orthorhombic Mg14MnTiO16 in Pmmm, #47 was studied in r2SCAN+U shifted to the HSE06 gap, where its refractive index n (λ → ∞) equals 1.79, its optical permittivity ε_opt equals 3.20, its 589 nm refractive index equals 1.83, its long-wavelength Δn equals 0.036, its double refraction for 589 nm light equals 0.077 and its threshold energy for direct absorption of 1 per micrometer equals 2.79 eV.